| Formula | System | Theory | Remark | Estimated residual outward kinetic energy of O after escape, for a recoil energy of 22.9 eV [eV] |
|---|---|---|---|---|
| fluorinated MgO(111), with 13.1 bridging F per nm² | recoil ejection of O from the surface, oxygen at a depth of 2.18 Å from the slab's highest atom, attached through 6 O–Mg bonds, recoiling perpendicularly outward, 0 K, 0.91 nm² cell | r²SCAN molecular dynamics | not checked against measurements | 1.96 |